Simulation summary

r2SCAN meta-GGA run on BaPt2Zn2 (I4/mmm) finished: average volume per atom = 20.9 A^3/atom
HISS run on ZnSe (zinc monoselenide) (R3m), (11-20) facet, 4.0 Å film (remark: doubtful: it includes the strain energy of another functional's geometry) finished: E_surf = 0.31 J/m2 [expt.: ZnSe (F-43m): surface energy = 0.6 J/m² ((110) face, fracture energy, fracture experiments)]
r2SCAN meta-GGA run on Y4SnSbS2 (P2/m) finished: average volume per atom = 25.6 A^3/atom
HSE06 hybrid DFT run on In2Te3 (indium sesquitelluride) (C2/m) finished: theoretical E_gap = 0.00 eV [expt.: In2Te3 (F-43m): band gap = 1.0 eV (298 K)]